DFT results

[DD-PBE0 on HSE06 geometries] β-trisilicon tetranitride, P_Si-P_Si complex, charge -1, spin 1/2, about C1 symmetry, nucleus: N with 3 Si at 1.72 to 1.74 Å, 3.04 Å from the atom with the most spin (remark: this charge is never the stable one): ¹⁴N isotropic hyperfine coupling constant = 4.56 MHz, ¹⁴N anisotropic hyperfine constant b (A∥ = a + 2b) = 1.75 MHz, quadrupolar coupling constant CQ for nitrogen-14 = -2.47 MHz, local spin population from Voronoi analysis = 0.042 electrons
[DD-PBE0 on HSE06 geometries] wurtzite gallium(III) nitride (P63mc), Al_Ga-v_Ga complex, charge -1, spin 1, about C1 symmetry, nucleus: N with 3 Ga at 1.92 to 1.93 Å, with the most spin, mean of 2 alike: ¹⁴N isotropic hyperfine coupling constant = 17.0 MHz, ¹⁴N anisotropic hyperfine constant b (A∥ = a + 2b) = 18.5 MHz, quadrupolar coupling constant CQ for nitrogen-14 = 3.82 MHz, local spin population from Voronoi analysis = 0.802 electrons